Cl→Ir substitution (Cl in place of Ir) at the Σ3 (112)[1-10] symmetric tilt GB in CsCl-structure IrAl, most stable solute configuration, Γ = 1/0.88 atoms/nm² / r2SCAN / solute-to-nearest-Al distance for the Cl solute 2.29 Å / solute-to-nearest-Ir distance for the Cl solute 2.30 Å / q_Bader of the Cl solute -0.95 e / chlorine solute atomic volume from Voronoi analysis 14.8 Å^3
CuAl2 (θ phase) (211) twin boundary with Cl on Al sites, most stable solute configuration, Γ = 1/0.74 atoms/nm² / r2SCAN / solute-to-nearest-Al distance for the Cl solute 2.33 Å / solute-to-nearest-Cu distance for the Cl solute 3.12 Å / q_Bader of the Cl solute -1.06 e / chlorine solute atomic volume from Voronoi analysis 18.6 Å^3